Simulation summary

Crystal  Symmetry  System  Functional  Remark  ¹³C hyperfine tensor eigenvalue with the smallest absolute value [MHz]  ¹³C hyperfine tensor eigenvalue with the second-largest absolute value [MHz]  Principal ¹³C hyperfine coupling constant of largest magnitude [MHz]  Core contribution to A_iso(¹³C) [MHz]
4H-SiC  -  boron–germanium complex (B_C–Ge_Si), 4H polytype, charge +1, spin 1, on the hexagonal site of Si and the quasi-cubic site of C, about C1 symmetry, nucleus: C with 3 Si at 1.88 to 1.89 Å and 1 Ge at 1.96 Å, 3.18 Å from the atom with the most spin  HSE  the ground state is unsure  -1.21  1.22  16.6  -7.57
C  Fd-3m  Al on C's site next to N on C's site, charge +1, spin 1/2, about Cs symmetry, nucleus: C with 4 C at 1.52 to 1.55 Å, 2.36 Å from the atom with the most spin, mean of 2 alike, the higher in isotropic coupling's size of 2 such  HSE  probably depends on the cell's size  4.25  4.49  14.8  -3.70